Task: estimate the r2SCAN+rVV10 result for BeCN2 (I-4m2).
Answer: bulk modulus K 129 GPa

Task: estimate the HSE06 result for CaPbO₃ (calcium metaplumbate) (Pnma, #62).
Answer: calculated direct gap E_g^dir 1.76 eV, mass per unit volume 7.24 g/cm^3 and energy relative to competing phases 26 meV atom⁻¹

Q: What does r2SCAN give for BaAgSeF (P4/nmm)?
A: The mass per unit volume is 6.34 g/cm^3, the energy relative to competing phases is -54 meV atom⁻¹ and the atomization energy per atom is 4.35 eV per atom.

Task: estimate the r2SCAN result for the SmAgAs₂ (111) surface (Pnma, #62).
Answer: E_surf 0.96 J m-2

Task: estimate the RPA, on RPBE's structures result for the TaNb₂C₂ (0001) surface (R3̄m, #166) (sites: 2).
Answer: RPA adsorption energy of CO -2.28 eV

Task: estimate the r2SCAN+rVV10 result for Sr₅Au₂Bi₅ (C2/m, #12).
Answer: mass per unit volume 7.96 g/cm^3, energy relative to competing phases 32 meV atom⁻¹, atomization energy per atom 3.40 eV per atom and total density of states (TDOS) at E_F 0.36 per eV per atom

Task: estimate the RPA on RPBE's orbitals, for r2SCAN+rVV10's lowest face result for Pt2Mo-type VNi₂.
Answer: E_surf (RPA) 2.63 J m-2

Q: What does r2SCAN give for Zn₃Mo₂O₉ (P2₁/m, #11)?
A: The E_form is -1.93 eV per atom.

Task: estimate the HSEsol result for Eu₂Si (Pnma, #62) (remark: the magnetic order is undecided).
Answer: net magnetization 0.00 Bohr magnetons per atom

Task: estimate the r2SCAN result for Ni40Si16O (C2/m) (no spin).
Answer: V/N 10.8 Å³ per atom

Q: What does r2SCAN+rVV10 give for Th₄OsSe₃ (P2/c, #13)?
A: The net magnetization is 0.00 Bohr magnetons per atom.

Task: estimate the r2SCAN result for V₁₂Al₃C₈ (P6₃/mcm, #193).
Answer: elongation of the equilibrium crystal shape 1.1, Wulff shape flatness 1, area fraction of the dominant facet family in the Wulff shape 42 %, mean surface energy of the equilibrium morphology 2.58 J m-2, formation energy of a 5 nm nanoparticle -0.412 eV per atom and sphericity (Wulff construction) 0.93

Q: What does r2SCAN give for Cu₂GeO₃ (Cc, #9)?
A: The V/N is 12.4 Å³ per atom.

Task: estimate the r2SCAN+rVV10 result for the InGaAlSb₃ (100) surface (Imm2, #44).
Answer: E_surf 0.65 J m-2

Task: estimate the r2SCAN result for YCo₂Ge₂ (I4/mmm, #139).
Answer: E_form -0.56 eV per atom

Q: What does HSEsol give for Mg₇BeGa₁₆Te₁₆Se₁₆ (C2, #5)?
A: The V/N is 27.7 Å³ per atom.

Task: estimate the r2SCANh result for Sr4Sn11MoO16 (P1) (remark: the magnetic order is undecided).
Answer: net magnetization 0.00 Bohr magnetons per atom

Q: What does r2SCAN+U give for a neutral O vacancy defect (VO) in Cr₂UO₆ (P3̄1m, #162)?
A: The M_tot(with vacancy) − M_tot(pristine) is 0.00 Bohr magnetons.

Q: What does r2SCAN give for AgCuS (copper silver sulfide) (Pnma, #62)?
A: The mass per unit volume is 6.33 g/cm^3, the energy relative to competing phases is 17 meV atom⁻¹ and the atomization energy per atom is 3.42 eV per atom.
As measured, AgCuS (stromeyerite, Cmcm) has a density of 6.194 g/cm³ (X-ray density).

Task: estimate the r2SCAN result for NbOs (Pm3̄m, #221).
Answer: E_form -0.15 eV per atom

Q: What does RPBE give for the ZrMnAs (210) surface (Pnma, #62)?
A: The RPBE molecular adsorption energy of CO is -1.83 eV.

Task: estimate the r2SCAN+rVV10 result for the BaZnAsF (101) surface (P4/nmm, #129).
Answer: E_surf 0.73 J m-2

Task: estimate the r2SCAN, against HSE06's band edges result for Pd on Ga's site in β-Ga2O3 (C2/m).
Answer: donor transition level below the conduction band minimum 1.55 eV, acceptor ionisation energy (E_A − E_V) 3.86 eV, energy separation between the deepest defect level and the nearest band edge 1.55 eV, defect luminescence band maximum 1.58 eV and classical carrier capture barrier ΔE_b 0.59 eV

Task: estimate the r2SCAN+rVV10, against HSE06's band edges result for a substitutional Na impurity at the Cd site (NaCd) in MgCdSe₂ (P4̄m2, #115).
Answer: acceptor ionisation energy (E_A − E_V) 0.67 eV, energy separation between the deepest defect level and the nearest band edge 0.67 eV, defect luminescence band maximum 1.40 eV and classical carrier capture barrier ΔE_b 1.17 eV

Task: estimate the the study of adsorption in HSE06 (starting from r2SCAN's structures) result for the (10-10) surface of GaHf3N2 (P63/mmc).
Answer: HSE06 ΔE_ads(H) -0.62 eV, HSE06 ΔE_ads(N) -1.77 eV and HSE06 adsorption energy of H relative to that of N 1.15 eV

Task: estimate the r2SCAN result for the Sn₁₅SiO₃₂ (010) surface (Fmmm, #69).
Answer: E_surf 1.35 J m-2

Task: estimate the r2SCAN result for AgScSe₂ (P3̄m1, #164).
Answer: V/N 21.8 Å³ per atom

Task: estimate the r2SCAN result for YMoN2 (P63/mmc).
Answer: V/N 11.8 Å³ per atom

Task: estimate the PBEsol result for PbSi₇ (P4̄3m, #215) (face: (1 0 0)).
Answer: mean surface energy of the equilibrium morphology 1.01 J m-2, Wulff shape flatness 1, elongation of the equilibrium crystal shape 1, sphericity (Wulff construction) 0.98, formation energy of a 5 nm nanoparticle 0.346 eV per atom and A({100})/A_total from the Wulff construction 23 %

Q: What does r2SCAN give for the Ti₂AlSb₃ (113) surface (P4̄m2, #115)?
A: The E_surf is 0.97 J m-2.

Task: estimate the the study of doping limits (r2SCAN, against HSE06's band edges) result for Ba₄SbCl₅ (Immm, #71).
Answer: E_C − E_F at the n-type doping limit -0.392 eV and p-type doping limit above the VBM 0.30 eV

Q: What does r2SCAN give for an interstitial Li atom (Liᵢ) in W₅N₆ (P6₃/mcm, #193)?
A: The binding energy E_b of one inserted Li atom is 1.05 eV, the insertion voltage V_ins (one Li atom added) is 1.05 V, the volume occupied by a single inserted Li atom is 2.1 Å^3 and the net cell magnetic moment change ΔM for one added Li atom is 0.00 Bohr magnetons.